Calculated properties

| Formula | Space group | Case | Method | Result |
|---|---|---|---|---|
| LiRuPb2O6 | P21/c | Cl substituting for O (site 3 of 3), 1 in 24 | HSE06 | D(E) averaged from about 0.4 eV below to about 0.4 eV above EF 0.104 states/eV per atom; DOS spin polarization near EF 4.42 %; total spin moment per cell 5.341 Bohr magnetons; maximum local spin moment 1.499 Bohr magnetons |
| Ag2HgSiSe2Te2 | C2 | neutral Se-on-Si antisite, 32-atom cell | HSE06 | calculated largest energy gap near the Fermi level 0.919 eV; calculated HOMO-LUMO energy gap ΔEHL 0.919 eV |
| monoclinic SnKFI₂ | No. 11 | 2D sheet, 2 layers | rVV10 | valence band maximum below the vacuum level 5.67 eV |
| tetragonal AlNi₄Sr₂Ge₃ | No. 115 | neutral point defect V_{Ge} (4-fold site), 30-atom cell | mBEEF | D(E) averaged from about 0.4 eV below to about 0.4 eV above EF 0.642 states/eV per atom |
| orthorhombic ordered SrPtGa₀.₅Al₀.₅ | No. 72 | (110) face, 11.4 Å film | r2SCAN+SOC | work function φ 3.04 eV |
| Fe8Co2Si | C2/m | - | PBEsol | D(E) averaged from about 0.4 eV below to about 0.4 eV above EF 0.865 states/eV per atom; DOS spin polarization near EF -6.31 %; G_VRH 101.9 GPa; Young's modulus (Voigt–Reuss–Hill average) 263.6 GPa; maximum local spin moment 2.488 Bohr magnetons; Poisson's ratio (Hill) 0.294 |
| triclinic AlIn₆P₅Sb₂ | No. 1 | neutral point defect Oᵢ, 28-atom cell, from the pure elements | PBEsol | formation energy E_f -2.62 eV |
| SrAu5Zn | I-4m2 | (100) surface, 10.7 Å film | r2SCAN | surface energy γ 0.93 J/m^2 |